Calculated properties

| formula | space group | system | method | energy separation from the CBM up to the lowest empty d state in one-shot GW on r2SCAN [eV] |
|---|---|---|---|---|
| Mg4VO5 | C2/m, no. 12 | start: r²SCAN | spin-polarised G0W0@r2SCAN | 1.35 |
| MgFeGaO4 | Imma, no. 74 | start: r²SCAN | spin-polarised G0W0@r2SCAN | 0.00 |
| cobalt(II) aluminate spinel | - | start: r²SCAN | spin-polarised G0W0@r2SCAN | 0.08 |
| ZnMo2O4 | Fd-3m | start: r²SCAN | spin-polarised G0W0@r2SCAN | 0.00 |
| NiWO4 | P2/c | start: r²SCAN | spin-polarised G0W0@r2SCAN | 0.00 |
| murdochite-type Ni6MnO8 | - | start: r²SCAN | spin-polarised G0W0@r2SCAN | 0.00 |